Computed values

According to N12, Al₃As₄GaIn₂P₂ [Cm] (at p = 1 GPa) has an atomic volume of 22.9 Å^3/atom.
At the PET-OMAD-S (machine-learned potential) level, the scandium silver antimonide ScAg₂Sb [P4/mmm] shows a K0 of 84 GPa.
At the PBEsol level, intermetallic Zr₂PdAl₃ [R3̄m] (+3% strain along the [11̄00] axis, no transverse cell relaxation) shows a lowest Γ-point phonon frequency excluding acoustic modes (imaginary reported as negative) of 106.4 cm⁻¹.
At the r2SCAN level, the indium aluminum nitride InAlN₂ [R3̄m] shows an atomic volume of 10.4 Å^3/atom.
At the PET-MAD-S 1.6 (machine-learned potential) level, AlAsInP [P4̄m2] shows an enthalpy of formation of -0.50 eV atom⁻¹.
At the r2SCAN level, Al₂As₂GaInSb₂ [Pm] (+1.5% biaxial strain parallel to (010)) shows a strain energy Es of 4.759 meV per atom and an average in-plane normal stress (+ tensile, − compressive) of 1.840 GPa.
According to r2SCAN, the magnesium tin telluride Mg₃Sn₂Te₅ [C2/m] has a ⟨d⟩ from the Mg site to its 6 NNs of 3.036 angstrom.
At the HSE03 level, MnP-type NiSi [Pnma] shows a lowest Γ-point phonon frequency excluding acoustic modes (imaginary reported as negative) of 158.0 cm⁻¹.
According to r2SCAN, monoclinic wolframite NbO₄Sc (+2% strain along the [001] axis, no transverse cell relaxation) has a lowest Γ-point phonon frequency excluding acoustic modes (imaginary reported as negative) of 132.1 cm⁻¹, a ⟨ε∞⟩ of 4.996 and a static refractive index n(0) averaged over directions of 2.235.
According to MS1, the magnesium cadmium sulfide Mg₂Cd₃S₅ [R3m] (+1.5% biaxial strain parallel to (0001)) has an atomic volume of 25.0 Å^3/atom.
At the evGW0@r2SCAN level, the gallium aluminum arsenide GaAl₂As₃ [I4̄m2] (at p = 1 GPa) shows a calculated Eg of 1.66 eV.
According to MN12-L, the francium zinc arsenide Fr₄ZnAs₂ [R3̄m] has a calculated Eg of 0.00 eV.